Simulation summary

| compound | space group | system | theory | result |
|---|---|---|---|---|
| Cs4RbCuO2Se | P4/mmm | - | HSEsol | calculated smallest direct gap 2.012 eV |
| BeAg₂F₄ (beryllium silver fluoride) | I4̄2m, no. 121 | - | hybrid DFT (HSE06) | calculated smallest direct gap 3.328 eV; median energy of the optical transitions 12.14 eV |
| PbHg₃Te₄ (lead mercury telluride) | I4̄2m, no. 121 | - | PBE0 | calculated smallest direct gap 2.011 eV |
| C₁₀H₁₀Cl₂CdN₆O₂ | P1̄, no. 2 | (001) plane strained biaxially by +2.4%, remaining dimensions unchanged | r²SCAN+D3(BJ) | calculated smallest direct gap 2.904 eV |
| PbCdSTe | R3m, no. 160 | (0001) plane strained biaxially by +3%, remaining dimensions unchanged | LAK | calculated smallest direct gap 1.024 eV |
| scandium oxyfluoride | R3̄m, no. 166 | - | HISS | calculated smallest direct gap 7.215 eV |
| AgLaSe₂ (silver lanthanum selenide) | R3̄m, no. 166 | - | SCAN | calculated smallest direct gap 2.371 eV |
| TiMnO₃ (titanium manganese oxide) | R3c, no. 161 | (0001) plane strained biaxially by -2.4%, remaining dimensions unchanged | DFT (PBEsol) | calculated smallest direct gap 0.618 eV |